r2SCAN gives gallium(III) nitride [F-43m] ([100] tensile deformation with full transverse and shear relaxation) (remark: this method missed its lab check; in r2SCAN an instability sets in before the peak) a theoretical tensile strength, taken at the first true-stress peak of 76.0 GPa and a σ_ideal/E of 0.427. PBEsol predicts that cadmium selenide [F-43m] ([110] tensile deformation with full transverse and shear relaxation) (remark: the same calculation in r2SCAN missed its lab check) has a theoretical tensile strength, taken at the first true-stress peak of 5.24 GPa. PBEsol gives beryllia [P6_3mc] (hexagonal wurtzite, tensile loading parallel to [0001], cell otherwise free to deform) (remark: the same calculation in r2SCAN missed its lab check) a theoretical tensile strength, taken at the first true-stress peak of 33.5 GPa. RPBE predicts that Pt [Fm-3m] (in tension along [111], other stresses relaxed) (remark: the same calculation in r2SCAN missed its lab check; sensitive to the electronic smearing; in r2SCAN an instability sets in before the peak) has a theoretical tensile strength, taken at the first true-stress peak of 19.9 GPa.